Computed values

[transition-state theory on rev-vdW-DF2//r2SCAN+rVV10] SiO2(101) surface (α-cristobalite) bearing 4.9 OH/nm² as single silanols, reaction O-Mo(NtBu)2(NMe2)* + H2S → O-Mo(NtBu)2(SH)* + HNMe2 (co-reactant's ligand exchange; following O-H* + Mo(NtBu)2(NMe2)2 → O-Mo(NtBu)2(NMe2)* + HNMe2; the grafted Mo is bonded to one O of the surface), 1.63 nm² surface cell (remark: r2SCAN+rVV10 missed its lab check on barriers; the products lie above the transition state): log10 of the rate of crossing the barrier in s⁻¹ (from the gas at 1 Torr, per free site, 100 °C) = 3.8, log10 of the rate of crossing the barrier in s⁻¹ (from the gas at 1 Torr, per free site, 200 °C) = 3.4, log10 of the rate of crossing the barrier in s⁻¹ (from the gas at 1 Torr, per free site, 300 °C) = 3.1, log10 of the rate of crossing the barrier in s⁻¹ (from the gas at 1 Torr, per free site, 400 °C) = 3.0, log10 of the rate constant of crossing the barrier in s⁻¹ (from an intermediate, 100 °C) = 4.8, log10 of the rate constant of crossing the barrier in s⁻¹ (from an intermediate, 200 °C) = 6.3
[transition-state theory on RPBE//r2SCAN+rVV10] hydroxylated wurtzite ZnO(0001), with 5.6 bridging OH per nm², reaction O-InMe2* + H2O → O-InMe(OH)* + CH4 (co-reactant's ligand exchange; following O-H* + InMe3 → O-InMe2* + CH4; the grafted In is bonded to one O and one OH of the surface), 1.08 nm² cell (remark: r2SCAN+rVV10 missed its lab check on barriers; the polar slab has an unscreened field): log10 of the rate of crossing the barrier in s⁻¹ (from the gas at 1 Torr, per free site, 200 °C) = -3.0, log10 of the rate of crossing the barrier in s⁻¹ (from the gas at 1 Torr, per free site, 300 °C) = -2.3, log10 of the rate of crossing the barrier in s⁻¹ (from the gas at 1 Torr, per free site, 400 °C) = -1.8, log10 of the rate constant of crossing the barrier in s⁻¹ (from the adsorbed state, 100 °C) = -0.5, log10 of the rate constant of crossing the barrier in s⁻¹ (from the adsorbed state, 200 °C) = 2.2, log10 of the rate constant of crossing the barrier in s⁻¹ (from the adsorbed state, 300 °C) = 4.0
[transition-state theory on r2SCAN+rVV10] clean GaAs(001) with the c(4×4)β reconstruction, reaction H2S(g) → SH* + H* (dissociative adsorption) at the two atoms of one dimer (bare As and bare As), dimer in the middle position of its block, in-plane cell area 1.28 nm² (remark: this method missed its lab check on barriers): log10 of the rate of crossing the barrier in s⁻¹ (from the gas at 1 Torr, per free site, 400 °C) = -6.0, log10 of the rate of crossing the barrier in s⁻¹ (from the gas at 1 Torr, per free site, 550 °C) = -4.3, log10 of the rate of crossing the barrier in s⁻¹ (from the gas at 1 Torr, per free site, 700 °C) = -3.2, log10 of the rate constant of crossing the barrier in s⁻¹ (from the adsorbed state, 400 °C) = 1.4
[transition-state theory on HSE06-D3(BJ)//r2SCAN+rVV10] clean Si(001)-(2×1) with one P substituted at the closest like top-layer site that is not bonded to the reaction site, reaction PH3(g) → PH2* + H* (dissociative adsorption) at the two atoms of one dimer (bare Si and bare Si), 2.36 nm² surface cell (remark: r2SCAN+rVV10 missed its lab check on barriers): log10 of the rate of crossing the barrier in s⁻¹ (from the gas at 1 Torr, per free site, 1000 °C) = 4.7